Calculated properties

PET-OMat-S (machine-learned potential) gives a (100)-oriented surface of Ti2In5 in P4/mbm, tetragonal (14.9 Å film) a surface energy of 0.99 J/m².

WC gives a (110)-oriented surface of MgZr2Rh in P4mm, tetragonal (6.8 Å film) (remark: doubtful: it includes the strain energy of another functional's geometry) a surface energy of 1.78 J/m².

r²SCAN gives Ni substituting for Al in ScAlO3 perovskite in Pnma (1 in 8) a net spin moment of the cell of 1 μB and a largest spin moment on one atom of 0.857 μB.

r2SCAN+rVV10 predicts that a (010)-oriented surface of lithium azide (LiN3) (9.9 Å film) has a surface energy of 0.36 J/m².